Calculated properties

HSE06@PBE gives ZnCd2MgO4 (Pm, no. 6) (+1.8% shear strain between [100] and [010]) a computed Eg (direct) of 2.034 eV.